Calculated properties

Q: What does r2SCAN meta-GGA give for SnGeSi$_2$O$_8$ [Cmmm, #65]?
A: The calculated smallest direct gap is 3.398 eV.

Q: What does SCAN+rVV10 give for Ba$_2$AlNbO$_6$ (barium aluminum niobate) [Fm$\bar{3}$m, #225] (remark: doubtful)?
A: The hole mass (harmonic mean over directions) is 1.220 m_e.

Q: What does HISS give for CaAuRuSi$_2$ [I$\bar{4}$m2, #119]?
A: The lowest optical phonon at the zone centre (negative if imaginary) is 124.1 cm⁻¹.

Task: estimate the DFT (PBEsol) result for Hg3Zn4S7 [I-4m2].
Answer: lowest optical phonon at the zone centre (negative if imaginary) 13.50 cm⁻¹, mean lattice thermal conductivity at 300 K 3.064 W/(m K), lattice thermal conductivity across the c axis at 300 K 3.830 W/(m K) and mean lattice thermal conductivity at 300 K with a single isotope of each element 3.135 W/(m K)

Q: What does HSE06 hybrid DFT give for Li2O [Fm-3m] (+0.8% uniaxial strain along [110])?
A: The calculated smallest direct gap is 7.064 eV.

Task: estimate the r2SCAN meta-GGA result for Ta4NbW [C2/m] (-0.8% biaxial strain in the (010) plane) (remark: without LO-TO splitting).
Answer: top optical phonon 213 cm-1

Q: What does DFT (PBEsol) give for SrAs$_2$O$_6$ [P$\bar{3}$1m, #162] (in the unit cell of HgAs$_2$O$_6$)?
A: The mean distance to the nearest neighbour is 1.904 Å and the mean distance from the Sr site to its 6 nearest neighbours is 2.403 Å.

Q: What does DFT (PBEsol) give for RbCO$_3$ [R$\bar{3}$c, #167] ((11$\bar{2}$0) plane strained biaxially by -1.2%)?
A: The energy relative to the unstrained cell is 0.373 meV/atom and the mean in-plane stress, positive in tension is -0.269 GPa.

Task: estimate the DFT-LDA result for Si$_3$C [P$\bar{4}$m2, #115] ((001) plane strained biaxially by -0.8%).
Answer: density of states within about 0.2 eV of the Fermi level 0.162 states/eV per atom and mean Fermi velocity 4.326 10⁵ m/s

Task: estimate the SevenNet-0 (machine-learned potential) result for MgTaIrZn [F$\bar{4}$3m, #216] (remark: without LO-TO splitting).
Answer: top optical phonon 249 cm-1

Task: estimate the DFT (PBEsol) result for LaLuS$_3$ [Pnma, #62].
Answer: lowest optical phonon at the zone centre (negative if imaginary) 37.01 cm⁻¹

Task: estimate the r2SCAN meta-GGA result for Mg$_3$Zn$_2$Te$_5$ [I$\bar{4}$m2, #119].
Answer: volume 32 Å³/atom

Q: What does HSE06 hybrid DFT give for ErNbSi [P4/nmm, #129] (remark: doubtful: the run may have ended in a false, metastable or unconverged electronic or spin state)?
A: The density of states within about 0.2 eV of the Fermi level is 1.130 states/eV per atom, the spin polarisation near the Fermi level is -88.56 % and the largest spin moment on one atom is 2.408 μB.

Q: What does HSE06 hybrid DFT give for Ba4SeSH4 [Cmmm]?
A: The volume is 24 Å³/atom.

Task: estimate the PET-MAD-S 1.6 (machine-learned potential) result for Fr$_2$NaGaCl$_5$F [I4mm, #107] (shear strain of +3.6% between the [110] and [001] directions).
Answer: energy relative to the unstrained cell 1.606 meV/atom and shear stress 0.584 GPa

Q: What does DD-RSH-CAM give for AlNbO$_4$ (aluminium niobate) [P2/c, #13]?
A: The calculated band gap is 5.9 eV.

Q: What does r2SCAN meta-GGA give for Be$_2$Nb [P6/mmm, #191]?
A: The resistivity times mean free path, ρλ (in the basal plane) is 24.01 10⁻¹⁶ Ω m² and the resistivity times mean free path, ρλ (along c) is 5.968 10⁻¹⁶ Ω m².

Task: estimate the DFT (PBEsol) result for InGa$_5$N$_4$As$_2$ [P1, #1].
Answer: density of states within about 0.4 eV of the Fermi level 0.048 states/eV per atom, shear modulus (Hill average) 63.01 GPa, Young's modulus (Hill average) 161.3 GPa, highest zone-centre vibration of the computed cell 592.0 cm⁻¹, energy of mixing from In3N2As and Ga3N2As in the Imm2 structure 3.554 meV/atom and Poisson's ratio (Hill average) 0.280

Task: estimate the vdW-DF result for Ta$_3$RuCd$_2$ [P4/mmm, #123].
Answer: density of states within about 0.2 eV of the Fermi level 0.923 states/eV per atom

Q: What does HSE06 hybrid DFT give for YbPdLi4 [F-43m]?
A: The energy of formation is -0.1 eV/atom.

Q: What does DFT (PBEsol) give for Na2LiSe3 [Cm]?
A: The mean electron mass is 0.42 m_e.

Task: estimate the r²SCAN+SOC result for TaAu [Cmme, #67] (P = 20 GPa).
Answer: calculated band gap 0.0 eV

Task: estimate the SevenNet-l3i5 (machine-learned potential) result for Ta2Ru3Al [Cmmm] (remark: doubtful: it relaxed to a cell whose proportions differ from the given one's by over 8%).
Answer: volume 15 Å³/atom

Task: estimate the HSE06 hybrid DFT result for Nb$_2$Ga [I4/mmm, #139].
Answer: volume 17 Å³/atom